| Compound | Space group | Case | Functional | Remark | Result |
|---|---|---|---|---|---|
| CrCo2Zn2 | I4/mmm | neutral Cr vacancy, 25-atom cell, from the pure elements | SevenNet-0 (machine-learned potential) | - | formation energy 1.82 eV |
| EuHg3 | P63/mmc | (0001) surface, 10.1 Å film | HSE06 hybrid DFT | not the ground state | work function 3.66 eV |
| AlCr4V | - | (101)-oriented slab, with a thickness of about 8 Å | DFT (PBEsol) | - | density of states within about 0.2 eV of the Fermi level 0.974 states/eV per atom; largest spin moment on one atom 0.000 μB |
| Al3Cu2Rh | P4/mmm, no. 123 | - | rev-vdW-DF2 | - | density of states within about 0.2 eV of the Fermi level 0.357 states/eV per atom |
| Au5Ag | P4/mmm | neutral Ag vacancy, 24-atom cell, Ag-rich | r2SCAN meta-GGA | - | formation energy 0.86 eV |
| TlKSe2 | I4/mcm, no. 140 | - | r2SCAN meta-GGA | - | formation energy -0.80 eV per atom |
| Rb4CsBr5 | Immm, no. 71 | (1 0 0) facet, slab thickness = 9.8 Å | r2SCAN meta-GGA | - | electron affinity 1.19 eV |
| Pd2Ca6Ge | P-62m, no. 189 | (10-10) facet, slab thickness = 13.4 Å | HSE06 hybrid DFT | - | calculated band gap 0.00 eV |
| Zn2Au2YMg | P-3m1, no. 164 | (11-20) facet, slab thickness = 4.4 Å | HSEsol | - | density of states within about 0.2 eV of the Fermi level 0.568 states/eV per atom |
| Mg2Sr2SiGe | P4mm, no. 99 | - | HISS | - | density of states within about 0.4 eV of the Fermi level 0.041 states/eV per atom |
| HgSb2S2Cl2 | C2/m, no. 12 | - | PET-OMat-S (machine-learned potential) | doubtful: it relaxed to a cell whose proportions differ from the given one's by over 8% | formation energy -0.53 eV per atom |
| InAuCa | Pnma, no. 62 | (1 0 0) facet, slab thickness = 7.3 Å | HSE12 | doubtful: it includes the strain energy of another functional's geometry | surface energy 0.91 J/m² |
| NiCo3Ge8 | C2, no. 5 | - | DFT (PBEsol) | - | volume 14.1 Å³ per atom |
| Ba4GeP | P4/mmm, no. 123 | Cl_P defect, 1-in-4 replacement | PET-MAD-S 1.6 (machine-learned potential) | - | substitution energy -0.06 eV |
| titanium trialuminide (TiAl3) | I4/mmm, no. 139 | Hf_Ti defect (site 1 of 2), 25% Hf doping | DFT (PBEsol) | - | density of states within about 0.4 eV of the Fermi level 0.369 states/eV per atom |
| Pt5Mg2AsP | P4mm, no. 99 | - | DFT-LDA | - | volume 15.6 Å³ per atom |
| MnKSbCl6 | P312, no. 149 | neutral K_i defect, supercell size: 27 atoms, reference: pure elements | HSE06 hybrid DFT | doubtful: it includes the strain energy of another functional's geometry | formation energy -0.71 eV |
| pyrite-type PbO2 | Pa-3 | Ge substituting for Pb, 6.25% Ge | HSE06 hybrid DFT | doubtful: the run may have ended in a false, metastable or unconverged electronic or spin state | calculated gap between filled and empty levels 0.000 eV |
| Sn6GeO8 | P63mc, no. 186 | - | HSE06 hybrid DFT | - | lattice constant a 7.472 Å; lattice constant c 12.10 Å |
| orthorhombic iron disulphide | - | (1 0 0) facet, slab thickness = 6.6 Å | optB88-vdW | - | calculated band gap 0.00 eV |
| Co4Fe2CGe2 | I4/mmm, no. 139 | (1 0 1) facet, slab thickness = 16.5 Å | DFT (PBEsol) | - | mean distance to the nearest neighbour 1.981 Å; distance between the film's outermost nuclei 14.79 Å; shortest distance between two atoms 1.829 Å |
| VMoNb2S8 | Pmm2, no. 25 | neutral Vac_S defect (next to 1 Mo and 2 Nb), supercell size: 24 atoms, reference: pure elements | r2SCAN+D3(BJ) | - | formation energy 3.16 eV |
| Al5Ag3 | P1, no. 1 | neutral V_Al defect (site 5 of 5), 32-atom simulation cell, Ag-rich chemical potentials | r2SCAN meta-GGA | - | formation energy 0.99 eV |
| Ti2AlKO6 | C2/c, no. 15 | - | vdW-DF3-opt2 | - | calculated smallest direct gap 3.493 eV |